First-principles data

r2SCAN run on P diffusion along the (21-31) twin boundary in hcp Ru (remark: this method missed its lab check; may depend on the cell's width) finished: migration barrier of the pair of substitutional P and a vacancy on Ru sites (along [-12-1-3]) = 1.65 eV, migration barrier of the pair of substitutional P and a vacancy on Ru sites (in the plane, perpendicular to [-12-1-3]) = 1.92 eV